SevenNet-0 (machine-learned potential) gives Ta5CN4 (P-6m2, no. 187) a G_VRH of 139.4 GPa, an E_Hill of 364.1 GPa, a C11 of 468.5 GPa, a C12 of 195.7 GPa, a C13 of 206.1 GPa and a C33 of 718.8 GPa.

HSE06+D3 gives ZrW2O8 (P-3m1) (remark: doubtful: the cell is unstable against strain in DFT) a G_VRH of 16.73 GPa, an E_Hill of 43.36 GPa, a C11 of 110.9 GPa, a C12 of 55.62 GPa, a C13 of 21.20 GPa and a C33 of 22.02 GPa.